Calculated properties

crystal; space group; functional; result
Sn3Ge6C; R3m; r2SCAN; DOS near E_F (about ±0.2 eV) 0.231 states/eV per atom
Sb4MnSe8; R-3m; PBEsol; "unit cell dimension a 7.783 Å; c-axis length 18.51 Å; density 6.022 g/cm^3; mean nearest-neighbour (NN) spacing 2.692 Å; shortest Sb–neighbor distance in the first coordination shell 2.807 Å; maximum first-shell bond length around antimony 2.872 Å"